Computed values

Zn2Ga2Sn (I4/mmm)
functional: r²SCAN
hyperbolic bandwidth: 0.00 eV
average interband ε₂ between 800 and 2500 nm: 58

tetragonal AsCuMn
functional: r²SCAN
bulk resistivity times mean free path along the axis where the product is largest: 253 ×10⁻¹⁶ Ω m²